crystal	system	functional	remark	number of free carriers per dopant atom in the host bands
2H-phase MoTe₂ (P63/mmc) with 1% S-for-Te substitution (dopant concentration 2.6×10²⁰ cm⁻³)	bulk layered crystal, periodic array of neutral dopants, at the undoped r2SCAN+rVV10 lattice, no spin-orbit coupling	r²SCAN on r²SCAN+rVV10 geometries	not checked against measurements	0.00